First-principles data

At the r2SCAN meta-GGA level, ordered SnS0.5Te0.5 [No. 166] (in the Pb2STe lattice) shows a softest optical mode frequency at q = 0 (negative if unstable) of -112.4 cm⁻¹.
According to vdW-DF2, AlLuCO [No. 186] has a softest optical mode frequency at q = 0 (negative if unstable) of 69.80 cm⁻¹.
At the r2SCAN+rVV10 level, Sn3Se4TeS [Cm] shows a softest optical mode frequency at q = 0 (negative if unstable) of 57.15 cm⁻¹.
At the GGA-PBEsol level, Sn4PbS5 [No. 12] shows a softest optical mode frequency at q = 0 (negative if unstable) of 33.89 cm⁻¹.